Simulation summary

organosilicate glass (SiCOH) with CH3/Si = 2/3 (Si27C18O45H54 model), one Kr atom, most stable site in a single supercell, center 3.06 Å from the nearest unperturbed host atom, shortest guest–host distance d(Kr–H) = 3.27 Å by r2SCAN+rVV10 (remark: not checked against measurements; the glass is a bond-switching model) → dissolution energy (referenced to the free gas, negative if favorable) -0.26 eV, change in zero-point energy on dissolution 0.01 eV
titanium disilicide (Fddd), titanium-site aluminum (Al_Ti) by PBEsol on r2SCAN geometries (remark: not checked against measurements) → heat of solution of aluminum (references: bulk Al and bulk Ti) 3.05 eV
aluminum (Fm-3m), nitrogen interstitial defect (N_i), most favorable position, N 4-fold coordinated by Al, with respect to N in gaseous N2 by r²SCAN (remark: this method missed its lab check on heats of solution) → dissolution energy neglecting zero-point vibrations -0.82 eV, dissolution energy including zero-point vibrational energy -0.79 eV
TiAl3 (I4/mmm), Mn on Al's site, the lowest of the inequivalent sites by PBEsol on r2SCAN geometries (remark: not checked against measurements) → heat of solution of manganese (references: bulk Mn and bulk Al) 1.16 eV
iridium (Fm-3m), boron interstitial defect (B_i), B at the most stable site, with 6 Ir neighbors, α-rhombohedral boron reference by r2SCAN+rVV10 on rescaled r2SCAN geometries (remark: the same calculation in r2SCAN missed its lab check on heats of solution) → dissolution energy neglecting zero-point vibrations 1.00 eV
Ru_i in a-SiCN:H ([H] = 39 at.%), charge state q = 0, lowest-energy site per supercell, averaged over supercells by r²SCAN (remark: not checked against measurements; the glass is a bond-switching model; the glass settled further in some cells) → E_sol vs. bulk Ru 2.16 eV, insertion energy relative to an isolated Ru atom -4.12 eV
amorphous hydrogenated silicon carbonitride (a-SiCN:H) containing 21 at.% hydrogen (Si46N32C26H28 model), one Kr atom, most stable site in a single supercell, center 2.36 Å from the nearest unperturbed host atom, shortest guest–host distance d(Kr–H) = 2.42 Å by r2SCAN on r2SCAN+rVV10 geometries (remark: not checked against measurements; the glass is a bond-switching model; bonds of the glass change; counted from a lower form of the glass) → dissolution energy (referenced to the free gas, negative if favorable) 0.04 eV
scandium trialuminide (Pm-3m), hydrogen trapped by the scandium vacancy, H coordinated by 4 Al and 1 Sc, vacancy formation energy included, H referenced to H2 gas and removed Sc to elemental Sc by PBEsol on rescaled r2SCAN geometries (remark: not checked against measurements) → dissolution energy neglecting zero-point vibrations 2.85 eV, solution energy including r2SCAN zero-point energy 2.85 eV